## Ge5S3Te2 (C2/m)
SevenNet-l3i5 (machine-learned potential) results
bulk elastic modulus: 46 GPa

## Mg2Zn5S7 (R3m, rhombohedral)
PET-OMat-S (machine-learned potential) results
bulk elastic modulus: 65 GPa

## RbCsHgTe (F-43m, cubic)
AM05 results
bulk elastic modulus: 15 GPa

## B3Al2P2Sb3 (R3m, rhombohedral)
PET-MAD-S 1.6 (machine-learned potential) results
bulk elastic modulus: 91 GPa

## CsOsF6 (R-3)
GGA-PBEsol results
bulk elastic modulus: 10 GPa

## Hg3STeSe (Cc, monoclinic)
BEEF-vdW results
bulk elastic modulus: 36 GPa

## TaMnTe4 (P2/m, monoclinic)
rVV10 results
bulk elastic modulus: 30 GPa

## Mg2AgInS4 (I-42m)
MACE-MPA-0 (machine-learned potential) results
bulk elastic modulus: 53 GPa

## CdPbTeO6 (P312, trigonal)
SevenNet-l3i5 (machine-learned potential) results
bulk elastic modulus: 95 GPa

## MgCdSTe (R3m, rhombohedral)
PET-OMAD-S (machine-learned potential) results
bulk elastic modulus: 45 GPa

## Mg6Ga2N (Fm-3m, cubic)
GGA-PBEsol results
bulk elastic modulus: 56 GPa

## Li3Lu2ScTe6 (P-31m)
MACE-MPA-0 (machine-learned potential) results
bulk elastic modulus: 33 GPa